DFT results

| formula | space group | functional | result |
|---|---|---|---|
| Zn2AgPd | P4/mmm | r2SCAN | bulk modulus K 127 GPa |
| full-Heusler AuBa2Sb | - | r²SCAN+rVV10 | E_above_hull 13 meV atom⁻¹; cohesive energy (E_coh) 3.87 eV atom⁻¹; density 7.15 g/cm^3; E_form (SOC) -1.082 eV atom⁻¹ |
| TcRb5O4F2 | Amm2 | r2SCAN | V/N 22 Å³/atom |
| Ir11Zn6B6 | Pmmm | r2SCAN | Ir 5d PDOS per atom integrated over occupied states 8.1; iridium 5d band centre (filled states only, Fermi level at zero) -3.74 eV; Zn 3d PDOS per atom integrated over occupied states 10; zinc 3d band centre (filled states only, Fermi level at zero) -7.53 eV; B 2p PDOS per atom integrated over occupied states 2.6; boron 2p band centre (filled states only, Fermi level at zero) -5.71 eV |
| ScPdSrSe3 | Cmcm | r2SCAN | Re εr at 633 nm wavelength 9.5; imaginary part of the dielectric constant at a wavelength of 633 nm 4.2 |
| Rh5Ta2Ti | Pbam | r2SCAN | N(EF) including spin-orbit coupling 0.71 per eV per atom; cohesive energy including spin-orbit coupling 6.42 eV atom⁻¹ |
| Ca4AlGe3 | Pmm2 | r2SCAN | L* 69; CIELAB red-green coordinate a* -1; CIELAB b* (+ yellow, − blue) -7; C* value in CIELAB color space 7 |
| C8H16CuN4O2 | P-1 | r²SCAN+rVV10 | m*_DOS (electrons) 17 m_e; CB effective density of states at 300 K 1.8e+21 cm^-3; energy separation to the next conduction band of the same spin 2.98 eV; hole mass 39 m_e; density of states effective mass of holes 14 m_e; effective DOS Nv (T = 300 K) 1.3e+21 cm^-3 |
| B1 terbium monotelluride | - | r²SCAN+rVV10 | bulk modulus K 72 GPa |
| CaYGa | Pnma | r2SCAN | Re εr at 633 nm wavelength -1.2; imaginary part of the dielectric constant at a wavelength of 633 nm 20 |
| AlMn3 | I4/mmm | r2SCAN | shear modulus μ 71.5 GPa; tensile modulus 173 GPa; ν 0.21; density 5.94 g/cm^3; modulus of hydrostatic compression 99.6 GPa; universal anisotropy index A^U 1.3 |
| In3AuY | I4mm | r2SCAN | small-sphere absorption in water over the 400–700 nm range 11 μm²/μm³; small-sphere absorption in water over the 700–1350 nm range 3.8 μm²/μm³ |
| Al5RhLa | P4/mmm | r2SCAN | shortest Rh–Al distance 2.55 Å; shortest La–Al distance 3.08 Å |
| Sn2Ni2Hf | P4/nmm | r2SCAN | ρλ along the worst axis 27.5 ×10⁻¹⁶ Ω m² |
| Nd5Cu5O13 | P2/m | r2SCAN | V/N 12 Å³/atom |
| Pd14NbTi | P4/mmm | r2SCAN | average QTAIM charge of Ti 1.61 e; average QTAIM charge of Nb 1.57 e; average QTAIM charge of Pd -0.23 e |